DFT results

tetragonal Ta₄Fe₄Si₇ (space group I4/mmm) by r2SCAN -> K0 207 GPa
CaNi4In6 (space group I-42m) by r2SCAN -> formation energy per atom -0.30 eV atom⁻¹
Ga3S (space group R-3m) by r2SCAN+rVV10 -> formation energy per atom -0.18 eV atom⁻¹
fluorite-type RaF₂ by HSE06 -> calculated Eg^dir 8.08 eV